Simulation summary

Calculations on Hf4PtPd [P4/mmm] with PET-OMAD-S (machine-learned potential) yield an energy of formation of -0.64 eV per atom.
With r2SCAN meta-GGA, we obtain for ScGaAl2N4 [#25] (ε_biax = +4.5% in the (001) plane, all other strains zero) an energy relative to the unstrained cell of 54.16 meV/atom and a mean in-plane stress, positive in tension of 15.39 GPa.
With DFT-LDA, we obtain for In3AlAs4 [P3m1] (+0.75% biaxial strain in the (0001) plane) a volume of 26.4 Å³ per atom.
With MS1, we obtain for RhAgTe4 [#10] a density of states within about 0.4 eV of the Fermi level of 0.343 states/eV per atom.
With vdW-DF3-opt1, we obtain for Zr4W [#87] a density of states within about 0.2 eV of the Fermi level of 1.253 states/eV per atom.
Calculations on PbSi6C2Ge5 [R3m] with r2SCAN+rVV10 yield a volume of 19.2 Å³ per atom.
Calculations on Ba2AuSb [#225] with MS0 yield a volume of 35.1 Å³ per atom.
With r2SCAN meta-GGA, we obtain for phi-AgIn2 [I4/mcm] a lowest optical phonon at the zone centre (negative if imaginary) of 45.71 cm⁻¹.